First-principles data

Crystal & Space group & Case & Method & Remark & Result & lab value \\
\hline
ordered Cd0.4Zn0.6Se & I-4m2 & (1 0 0) surface plane, 6.1 Å film & r2SCAN & - & electron affinity (EA) 3.80 eV & - \\
Li2ZrO3 & Cmmm & (100) surface, 10.5 Å film & SCAN & - & ionization potential 5.24 eV & - \\
keatite (SiO2) & P43212 & F-on-O substitution (F(O)) (site 1 of 3), 1 in 24 & PBEsol & - & net spin magnetic moment per cell 1 μB & - \\
MnPt3O8 & R-3m & - & rVV10 & not the ground state & formation energy -0.90 eV/atom & - \\
Ca3Mg2Al & Cmmm & neutral Ca vacancy (next to 3 Al, 6 Ca and 5 Mg), 36-atom cell, from the pure elements & r2SCAN & doubtful & formation energy E_f 1.35 eV & - \\
HfNb2Si2 & P4/mbm & (100) surface, 10.2 Å film & r2SCAN & - & nearest-neighbor distance averaged over all atoms 2.557 Å; extent of the slab's atomic coordinates along the surface normal 8.770 Å; shortest nearest-neighbor distance 2.424 Å & - \\
TiNbSb & I4mm & (1 0 0) surface plane, 7.0 Å film & vdW-DF3-opt2 & - & work function 4.03 eV & - \\
Nb7Mo5 & Cmmm & neutral N interstitial (N(i)), 24-atom cell, Mo-rich & r2SCAN+rVV10 & - & formation energy E_f -2.01 eV & - \\
Zn2OS & I-42d & (1 1 0) surface plane, 5.2 Å film & r2SCAN & - & ionization potential 6.24 eV & - \\
Co & P6/mmm & (0001) surface plane, 10.4 Å film & LDA & - & magnetic moment per atom 1.61 μ_B/atom & - \\
CuBSSe & Cc & (0 1 0) surface plane, 7.2 Å film & HISS & - & electron affinity (EA) 3.53 eV & - \\
Te & Pm-3m & (0 0 1) surface plane, 9.7 Å film & PBEsol & doubtful & work function 4.43 eV & Te (P3121): work function 4.8 eV (approximate value) \\
Cd3Hg3S2Te4 & Pm & Se-on-Te substitution (Se(Te)) (site 2 of 4), 1 in 8 & PBEsol+D3(BJ) & doubtful: it includes the strain energy of another functional's geometry & substitution energy -0.29 eV & - \\
HgZn2Se3 & Cc & - & HSE06 & - & calculated widest DOS gap near the Fermi level E_F 1.390 eV; calculated ε(lowest unoccupied) − ε(highest occupied) 1.390 eV & - \\
Pb3CdS2Te2 & Pm & Ga-on-Cd substitution (Ga(Cd)), 1 in 4 & MVS & - & calculated widest DOS gap near the Fermi level E_F 0.318 eV; calculated ε(lowest unoccupied) − ε(highest occupied) 0.000 eV & - \\
InAl2As3 & Cc & Ga-on-In substitution (Ga(In)), 1 in 8 & HSE06 & doubtful: it includes the strain energy of another functional's geometry & substitution energy -0.15 eV & - \\
LaMn2Al2C & P4/mmm & neutral La monovacancy (V(La)), 24-atom cell & r2SCAN & - & N(E) within ~0.4 eV of E_F 0.559 states/eV per atom; spin polarisation of the electronic states near the Fermi level 18.29 % & - \\
ordered TiIn0.5Al0.5 & P4/mmm & - & PET-OMAD-S (machine-learned potential) & - & second-order elastic constant C44 86.14 GPa; Poisson's ratio (Voigt–Reuss–Hill average) 0.282; longitudinal wave velocity of the polycrystalline aggregate 5.611 km s⁻¹; transverse wave speed c_T in a polycrystalline solid 3.090 km s⁻¹; Θ_D (elastic) 397.9 K & - \\
GeSb4Se7 & P-3m1 & Cl-on-Se substitution (Cl(Se)) (site 3 of 4), 1 in 28 & r2SCAN+rVV10 & - & substitution energy -0.01 eV & - \\
Y5InAl2 & Fmmm & neutral Al-on-Y antisite (Al(Y)) (4-fold site), 32-atom cell & vdW-DF3-opt1 & - & N(E) within ~0.4 eV of E_F 1.065 states/eV per atom & - \\
double perovskite Ba2MgUO6 & - & - & HSE06 & - & calculated widest DOS gap near the Fermi level E_F 3.980 eV; calculated ε(lowest unoccupied) − ε(highest occupied) 3.980 eV & - \\
SrMg4Ga2 & Cmmm & neutral Sr monovacancy (V(Sr)), 42-atom cell & HSE06 & - & N(E) within ~0.4 eV of E_F 0.380 states/eV per atom & - \\
MgNiAu6 & P4/mmm & - & HSE06 & - & N(E) within ~0.4 eV of E_F 0.291 states/eV per atom & - \\
Sc2ZrS3 & P63/mmc & Ti-on-Zr substitution (Ti(Zr)), 1 in 6 & PBEsol & - & N(E) within ~0.4 eV of E_F 0.483 states/eV per atom & - \\